Simulation summary

Co5Pd3 (I4/mmm) was studied in rev-vdW-DF2, where its average DOS within approximately ±0.4 eV of the Fermi level equals 1.148 states/eV per atom, its spin polarisation in the vicinity of the Fermi level equals -69.92 % and its largest on-site spin moment equals 1.800 Bohr magnetons.
Within SCAN, substitutional Fe on the Hf site in AlB2-type HfB₂ (1 in every 8 substituted) (remark: doubtful: it includes the strain energy of another functional's geometry) is found to have a substitution energy E_sub of 4.86 eV.
The (110) face of MoTi₂Sb (No. 123) (thickness t = 9.6 Å) was studied in PBEsol, where its surface formation energy equals 1.42 J m-2.
Within r2SCAN+SOC, neutral H in an interstitial position in Nb₂Ta (No. 65) (24-atom simulation cell) is found to have an average DOS within approximately ±0.4 eV of the Fermi level of 1.230 states/eV per atom.